Crystal; Symmetry; Functional; Result; measured
Cr2IrC; P63/mmc, no. 194; r2SCAN; site-averaged Cr spin moment (incl. induced contributions) 1.52 μB; -
europium(II) telluride (EuTe); Pm-3m, no. 221; r²SCAN+rVV10; calculated electronic band gap Eg with SOC included 0.00 eV; EuTe (NaCl type, Fm-3m): band gap = 2.0 eV (4f to 5d(t2g) conduction band)
AlSiP; R3m; r2SCAN; "average volume of aluminum atoms by Bader partitioning 6.6 Å3; average volume of silicon atoms by Bader partitioning 21.4 Å3; average volume of phosphorus atoms by Bader partitioning 33.5 Å3"; -
Sc6C2NSe3; C2/m, no. 12; r2SCAN; "Sc 3d orbital occupancy per atom 1.6; occupied Sc 3d band center relative to the Fermi level -3.20 eV; C 2p orbital occupancy per atom 3.5; occupied C 2p band center relative to the Fermi level -2.43 eV; N 2p orbital occupancy per atom 4.3; occupied N 2p band center relative to the Fermi level -3.80 eV"; -
CuHgCr4S8; F-43m, no. 216; r2SCAN; "S 3p orbital occupancy per atom 4.7; occupied S 3p band center relative to the Fermi level -3.18 eV"; -
NaMg2RuH7; P63/mmc; r2SCAN; r2SCAN gap without SOC 3.47 eV; -
Tl2In3I5; C2/m; r²SCAN+rVV10; "I 5p orbital occupancy per atom 5.2; band center ε_5p − E_VBM of occupied I states -2.60 eV"; -
Sr2TaVO6; P21/c, no. 14; r²SCAN+U; ρ 6.70 g/cm³; -